compound	system	functional	remark	electronic energy of the fourth transition state relative to the separated reactants (Si-F forms) [kJ/mol]	electronic energy change from the separate reactants to the fourth intermediate (adduct) [kJ mol⁻¹]	electronic energy of the sixth transition state relative to the separated reactants (H transfer) [kJ/mol]	electronic energy of the sixth intermediate relative to the separated reactants (adduct) [kJ/mol]
H$_3$O⁺-assisted cleavage of the Si–N bond by HF in water for the Si(NH$_2$)$_3$-N(CH$_3$)SiH$_3$ cluster model of SiCN	with 3 extra water molecules treated explicitly, 1 mol L⁻¹ preassembled etchant, via an associative pathway	ωB97M-V/SMD//B3LYP-D4	this method missed its lab check	-174.0	-254.2	-205.8	-228.0